cleavage of the Ga–As bond by aqueous OH⁻ in the GaCl2(H2O)-AsH2 cluster model of GaAs, 3 further explicit waters, etchant at 1 mol/L, hydrolysis | ωB97M-V/C-PCM//B3LYP-D4 (remark: this method missed its lab check; the change with temperature is unreliable; the metal has fewer neighbors than in many solids, so may react far more easily than its film; the metal may hold too few waters; ωB97M-V's barriers on metals are below measured ones) | base-10 logarithm of the per-bond Eyring rate in s⁻¹ at 80 °C and an etchant concentration of 1 mol L⁻¹ -1.8
the aqueous cleavage of the B-O bond of [B(OH)2(OOH)-OH]⁻ by H2O2 (keeping its O-O bond), 3 further explicit waters, etchant at 1 mol/L, dissociative path | LC-ωPBE-D3(BJ)/SMD//B3LYP-D4 (remark: this method missed its lab check; the change with temperature is unreliable) | base-10 logarithm of the per-bond Eyring rate in s⁻¹ at 80 °C and an etchant concentration of 1 mol L⁻¹ 0.3
cleavage of the Ge–H bond in the GeH(SiH3)(OH)–H cluster model of SiGe by HF2⁻ in aqueous solution, 3 further explicit waters, etchant at 1 mol/L, associative path | DLPNO-CCSD(T)/CBS//B3LYP-D4 plus ωB97M-V/SMD solvation (remark: this method missed its lab check; the change with temperature is unreliable; ωB97M-V's barriers for Ge and SiGe are far above those from measured etch rates) | base-10 logarithm of the per-bond Eyring rate in s⁻¹ at 80 °C and an etchant concentration of 1 mol L⁻¹ -8.3
wet-etch step in which aqueous F⁻ breaks the Si-O bond of the SiO2 cluster model Si(OSiH3)2(OH)-OSiH3, 3 further explicit waters, etchant at 1 mol/L, associative path | PBE0-D3(BJ)/SMD//B3LYP-D4 (remark: this method missed its lab check; the change with temperature is unreliable) | base-10 logarithm of the per-bond Eyring rate in s⁻¹ at 80 °C and an etchant concentration of 1 mol L⁻¹ -0.4
aqueous cleavage of the Si-O bond of Si(OSi(OH)3)2F-OSi(OH)3 (a cluster model of SiO2) by water (helped by H3PO4), 3 further explicit waters, etchant at 1 mol/L, associative path | r2SCAN-D4/SMD//B3LYP-D4 (remark: this method missed its lab check; the change with temperature is unreliable) | base-10 logarithm of the per-bond Eyring rate in s⁻¹ at 80 °C and an etchant concentration of 1 mol L⁻¹ 2.3 | base-10 logarithm of the per-bond Eyring rate in s⁻¹ at 160 °C and an etchant concentration of 1 mol L⁻¹ 1.9
oxidation of SiF3–GeH3 (SiGe model cluster) at the Si–Ge bond by CH3COOOH(aq), 3 further explicit waters, etchant at 1 mol/L, multistep oxidation | PBE0-D3(BJ)/SMD//B3LYP-D4 (remark: this method missed its lab check; the change with temperature is unreliable; ωB97M-V's barriers for Ge and SiGe are far above those from measured etch rates) | base-10 logarithm of the per-bond Eyring rate in s⁻¹ at 80 °C and an etchant concentration of 1 mol L⁻¹ 6.0
the aqueous cleavage of the Si-O bond of Si(OSiH3)F2-OSiH3 (a cluster model of SiO2) by NH3, 3 further explicit waters, etchant at 1 mol/L, associative path | PBE0-D3(BJ)/SMD//B3LYP-D4 (remark: this method missed its lab check; the change with temperature is unreliable) | base-10 logarithm of the per-bond Eyring rate in s⁻¹ at 80 °C and an etchant concentration of 1 mol L⁻¹ 3.3
the aqueous cleavage of the Si-N bond of Si(NH2)3-NHSiH3 (a cluster model of silicon nitride) by F⁻ with NH4⁺, 3 further explicit waters, etchant at 1 mol/L, its parts already together, associative path | ωB97M-V/C-PCM//B3LYP-D4 (remark: this method missed its lab check; the change with temperature is unreliable; probably overstates the barrier, as another protonated group would leave first; ωB97M-V's Si-N barriers are far below those from measured etch rates) | decadic logarithm of the Eyring–Polanyi rate per bond in s⁻¹ at 80 °C with the pre-formed etchant complex at 1 mol dm⁻³ 2.1
aqueous cleavage of the Si-O bond of Si(OH)2-O in the ring Si(OH)2O(Si(OH)2O) (a cluster model of strained SiO2) by acid hydrolysis with H3O⁺, 3 further explicit waters, etchant at 1 mol/L, associative path | ωB97M-V/C-PCM//B3LYP-D4 (remark: this method missed its lab check; the change with temperature is unreliable; the vibrations don't confirm a saddle; probably too high, as the hydronium must stay beside the bond) | base-10 logarithm of the per-bond Eyring rate in s⁻¹ at 80 °C and an etchant concentration of 1 mol L⁻¹ 3.3 | base-10 logarithm of the per-bond Eyring rate in s⁻¹ at 160 °C and an etchant concentration of 1 mol L⁻¹ 3.3
H3O⁺-assisted Si–O bond cleavage by HF in the low-k organosilicate cluster model Si(CH3)2(OH)-OSi(OH)3 in aqueous solution, 3 further explicit waters, etchant at 1 mol/L, its parts already together, direct path with no adduct | r2SCAN-D4/SMD//B3LYP-D4 (remark: this method missed its lab check; the change with temperature is unreliable; a lower path may exist) | decadic logarithm of the Eyring–Polanyi rate per bond in s⁻¹ at 80 °C with the pre-formed etchant complex at 1 mol dm⁻³ 0.5
the aqueous cleavage of the Ge-Ge bond of GeH(GeH3)(OH)-GeH3 (a cluster model of germanium) by water, 3 further explicit waters, in pure water, direct path with no adduct | LC-ωPBE-D3(BJ)/SMD//B3LYP-D4 (remark: this method missed its lab check; the change with temperature is unreliable; ωB97M-V's barriers for Ge and SiGe are far above those from measured etch rates) | log10 of the Eyring rate constant per bond (s⁻¹) in pure water at 80 °C -11.4 | log10 of the Eyring rate constant per bond (s⁻¹) in pure water at 160 °C -8.4
cleavage of the Ge–S bond by aqueous OH⁻ in the GeH2(OH)-SGeH3 cluster model of GeS2, 3 further explicit waters, etchant at 1 mol/L, associative path | LC-ωPBE-D3(BJ)/SMD//B3LYP-D4 (remark: this method missed its lab check; the change with temperature is unreliable) | base-10 logarithm of the per-bond Eyring rate in s⁻¹ at 80 °C and an etchant concentration of 1 mol L⁻¹ 3.9
P–O bond cleavage in PO(OH)2-OSi(OH)3 (a cluster model of phosphosilicate glass) by HF in aqueous solution, 3 further explicit waters, etchant at 1 mol/L, associative path | r2SCAN-D4/SMD//B3LYP-D4 (remark: this method missed its lab check; the change with temperature is unreliable) | base-10 logarithm of the per-bond Eyring rate in s⁻¹ at 80 °C and an etchant concentration of 1 mol L⁻¹ -2.6
cleavage of the Ge–O bond by aqueous HF2⁻ in the GeCl2(OH)-OGeH3 cluster model of GeO2, 3 further explicit waters, etchant at 1 mol/L, associative path | PBE0-D3(BJ)/SMD//B3LYP-D4 (remark: this method missed its lab check; the change with temperature is unreliable) | base-10 logarithm of the per-bond Eyring rate in s⁻¹ at 80 °C and an etchant concentration of 1 mol L⁻¹ 5.3
splitting of the silicon–nitrogen bond of Si(NH2)2-NH in the Si(NH2)2NH(SiH2NH) ring, a molecular model of silicon nitride, through H3O⁺-mediated acid hydrolysis in water, 3 further explicit waters, etchant at 1 mol/L, associative path | DLPNO-CCSD(T)/CBS//B3LYP-D4 plus ωB97M-V/SMD solvation (remark: this method missed its lab check; the change with temperature is unreliable; probably overstates the barrier, as another protonated group would leave first; ωB97M-V's Si-N barriers are far below those from measured etch rates) | base-10 logarithm of the per-bond Eyring rate in s⁻¹ at 80 °C and an etchant concentration of 1 mol L⁻¹ 8.8 | base-10 logarithm of the per-bond Eyring rate in s⁻¹ at 160 °C and an etchant concentration of 1 mol L⁻¹ 9.1
cleavage of the Ga–O bond by aqueous OH⁻ in the GaF2(H2O)-OGa(OH)2(H2O) cluster model of Ga2O3, 3 further explicit waters, etchant at 1 mol/L, hydrolysis | PBE0-D3(BJ)/SMD//B3LYP-D4 (remark: this method missed its lab check; the change with temperature is unreliable; the metal has fewer neighbors than in many solids, so may react far more easily than its film; the metal may hold too few waters; ωB97M-V's barriers on metals are below measured ones; forms with a further bridge, which can be much lower, were left out) | base-10 logarithm of the per-bond Eyring rate in s⁻¹ at 80 °C and an etchant concentration of 1 mol L⁻¹ 9.0
cleavage of the Ga–O bond by aqueous HF2⁻ in the Ga(OH)2(H2O)-OGa(OH)2(H2O) cluster model of Ga2O3, 3 further explicit waters, etchant at 1 mol/L, a path on which the metal first binds the new group | r2SCAN-D4/SMD//B3LYP-D4 (remark: this method missed its lab check; the change with temperature is unreliable; rough, as its top isn't a saddle; the metal has fewer neighbors than in many solids, so may react far more easily than its film; the metal may hold too few waters; ωB97M-V's barriers on metals are below measured ones; forms with a further bridge, which can be much lower, were left out) | base-10 logarithm of the per-bond Eyring rate in s⁻¹ at 80 °C and an etchant concentration of 1 mol L⁻¹ 9.7
the aqueous cleavage of the Si-O bond of Si(OSiH3)2(SiH3)-OSiH3 (a cluster model of silicon's native oxide) by F⁻, 3 further explicit waters, etchant at 1 mol/L, associative path | PBE0-D3(BJ)/SMD//B3LYP-D4 (remark: this method missed its lab check; the change with temperature is unreliable) | base-10 logarithm of the per-bond Eyring rate in s⁻¹ at 80 °C and an etchant concentration of 1 mol L⁻¹ -0.1
HF2⁻-induced Si–C bond scission in Si(OH)F2–CH3 (low-k OSG cluster model) in aqueous solution, 3 further explicit waters, etchant at 1 mol/L, associative path | PBE0-D3(BJ)/SMD//B3LYP-D4 (remark: this method missed its lab check; the change with temperature is unreliable; B3LYP-D4 and ωB97M-V disagree, so the saddle may be misplaced) | base-10 logarithm of the per-bond Eyring rate in s⁻¹ at 80 °C and an etchant concentration of 1 mol L⁻¹ -7.7
the aqueous cleavage of the Si-H bond of Si(SiH3)3-H (a cluster model of silicon) by two HF, 3 further explicit waters, etchant at 1 mol/L, its parts already together, direct path with no adduct | DLPNO-CCSD(T)/CBS//B3LYP-D4 plus ωB97M-V/SMD solvation (remark: this method missed its lab check; the change with temperature is unreliable) | decadic logarithm of the Eyring–Polanyi rate per bond in s⁻¹ at 80 °C with the pre-formed etchant complex at 1 mol dm⁻³ -6.1
aqueous-phase hydrolysis of the Sc-N linkage by water in the Sc(OH)2(H2O)-NHSc(OH)2(H2O) cluster representing ScN, 3 further explicit waters, in pure water, hydrolysis | r2SCAN-D4/SMD//B3LYP-D4 (remark: this method missed its lab check; the change with temperature is unreliable; the metal has fewer neighbors than in many solids, so may react far more easily than its film; the metal may hold too few waters; ωB97M-V's barriers on metals are below measured ones; forms with a further bridge, which can be much lower, were left out) | log10 of the Eyring rate constant per bond (s⁻¹) in pure water at 80 °C 6.0 | log10 of the Eyring rate constant per bond (s⁻¹) in pure water at 160 °C 7.0
the aqueous cleavage of the Si-N bond of Si(NH2)3-NH2 (a cluster model of silicon nitride) by H3PO4, 3 further explicit waters, etchant at 1 mol/L, associative path | LC-ωPBE-D3(BJ)/SMD//B3LYP-D4 (remark: this method missed its lab check; the change with temperature is unreliable; ωB97M-V's Si-N barriers are far below those from measured etch rates) | base-10 logarithm of the per-bond Eyring rate in s⁻¹ at 80 °C and an etchant concentration of 1 mol L⁻¹ 6.9 | base-10 logarithm of the per-bond Eyring rate in s⁻¹ at 160 °C and an etchant concentration of 1 mol L⁻¹ 8.0
aqueous cleavage of the Hf-O bond of Hf(OH)3-OZr(OH)3 (a cluster model of doped or mixed HfO2) by OH⁻, 3 further explicit waters, etchant at 1 mol/L, hydrolysis | LC-ωPBE-D3(BJ)/SMD//B3LYP-D4 (remark: this method missed its lab check; the change with temperature is unreliable; the metal has fewer neighbors than in many solids, so may react far more easily than its film; the metal may hold too few waters; ωB97M-V's barriers on metals are below measured ones; forms with a further bridge, which can be much lower, were left out) | base-10 logarithm of the per-bond Eyring rate in s⁻¹ at 80 °C and an etchant concentration of 1 mol L⁻¹ 5.0
the aqueous cleavage of the Si-C bond of SiF3-CH(SiH3)2 (a cluster model of SiC or SiCO) by water, 3 further explicit waters, in pure water, associative path | LC-ωPBE-D3(BJ)/SMD//B3LYP-D4 (remark: this method missed its lab check; the change with temperature is unreliable) | log10 of the Eyring rate constant per bond (s⁻¹) in pure water at 80 °C -9.8 | log10 of the Eyring rate constant per bond (s⁻¹) in pure water at 160 °C -7.2
aqueous-phase Si–N bond scission by F⁻/NH4⁺ in the SiN_x model cluster Si(NH2)2F-NHSiH3, 3 further explicit waters, etchant at 1 mol/L, its parts already together, associative path | ωB97M-V/C-PCM//B3LYP-D4 (remark: this method missed its lab check; the change with temperature is unreliable; probably overstates the barrier, as another protonated group would leave first; ωB97M-V's Si-N barriers are far below those from measured etch rates) | decadic logarithm of the Eyring–Polanyi rate per bond in s⁻¹ at 80 °C with the pre-formed etchant complex at 1 mol dm⁻³ 5.3
hydrolytic Si–N scission mediated by aqueous H3PO4 in a Si(NHSiH3)(NH2)2-NH2 cluster representing silicon nitride, 3 further explicit waters, etchant at 1 mol/L, associative path | PBE0-D3(BJ)/SMD//B3LYP-D4 (remark: this method missed its lab check; the change with temperature is unreliable; ωB97M-V's Si-N barriers are far below those from measured etch rates) | base-10 logarithm of the per-bond Eyring rate in s⁻¹ at 80 °C and an etchant concentration of 1 mol L⁻¹ 8.3 | base-10 logarithm of the per-bond Eyring rate in s⁻¹ at 160 °C and an etchant concentration of 1 mol L⁻¹ 8.8
Ge–Ge bond scission by HF2⁻ in water for the germanium model cluster GeH2(OH)–GeH3, 3 further explicit waters, etchant at 1 mol/L, direct path with no adduct | r2SCAN-D4/SMD//B3LYP-D4 (remark: this method missed its lab check; the change with temperature is unreliable; the vibrations don't confirm a saddle; ωB97M-V's barriers for Ge and SiGe are far above those from measured etch rates) | base-10 logarithm of the per-bond Eyring rate in s⁻¹ at 80 °C and an etchant concentration of 1 mol L⁻¹ -6.2
Ge–H bond scission by OH⁻(aq) in the Ge(GeH3)(OH)2-H cluster model of germanium, 3 further explicit waters, etchant at 1 mol/L, associative path | ωB97M-V/C-PCM//B3LYP-D4 (remark: this method missed its lab check; the change with temperature is unreliable; ωB97M-V's barriers for Ge and SiGe are far above those from measured etch rates) | base-10 logarithm of the per-bond Eyring rate in s⁻¹ at 80 °C and an etchant concentration of 1 mol L⁻¹ -1.1
H3O⁺-assisted cleavage of the Si-Si bond in the silicon model cluster SiH2(SiH3)-SiH3 by HF in water, 3 further explicit waters, etchant at 1 mol/L, its parts already together, direct path with no adduct | ωB97M-V/C-PCM//B3LYP-D4 (remark: this method missed its lab check; the change with temperature is unreliable) | decadic logarithm of the Eyring–Polanyi rate per bond in s⁻¹ at 80 °C with the pre-formed etchant complex at 1 mol dm⁻³ -12.1
oxidation by aqueous H2O2 of the Si-Si bond at a (100)-like SiH2-Si edge site of the H-terminated Si10 cage model of silicon, 3 further explicit waters, etchant at 1 mol/L, multistep oxidation | PBE0-D3(BJ)/SMD//B3LYP-D4 (remark: this method missed its lab check; the change with temperature is unreliable; a lower path may exist) | base-10 logarithm of the per-bond Eyring rate in s⁻¹ at 80 °C and an etchant concentration of 1 mol L⁻¹ -7.2
aqueous cleavage of the Al-O bond of Al(OH)2(H2O)-OSi(OH)3 (a cluster model of a silicate of Al) by HO2⁻ (keeping its O-O bond), 3 further explicit waters, etchant at 1 mol/L, a path on which the metal first binds the new group | PBE0-D3(BJ)/SMD//B3LYP-D4 (remark: this method missed its lab check; the change with temperature is unreliable; the metal has fewer neighbors than in many solids, so may react far more easily than its film; the metal may hold too few waters; ωB97M-V's barriers on metals are below measured ones; forms with a further bridge, which can be much lower, were left out) | base-10 logarithm of the per-bond Eyring rate in s⁻¹ at 80 °C and an etchant concentration of 1 mol L⁻¹ 2.6
the aqueous cleavage of the Y-O bond of Y(OH)F(H2O)-OY(OH)2(H2O) (a cluster model of Y2O3) by water, 3 further explicit waters, in pure water, hydrolysis | r2SCAN-D4/SMD//B3LYP-D4 (remark: this method missed its lab check; the change with temperature is unreliable; the metal has fewer neighbors than in many solids, so may react far more easily than its film; the metal may hold too few waters; ωB97M-V's barriers on metals are below measured ones; forms with a further bridge, which can be much lower, were left out) | log10 of the Eyring rate constant per bond (s⁻¹) in pure water at 80 °C 6.9 | log10 of the Eyring rate constant per bond (s⁻¹) in pure water at 160 °C 7.6